DFT results

When GeSi7 in Cm, No. 8 (-1.6% equibiaxial strain in (001)) is calculated with GGA-PBEsol, the lowest zone-centre optic mode frequency (negative when imaginary) is 82.62 cm-1.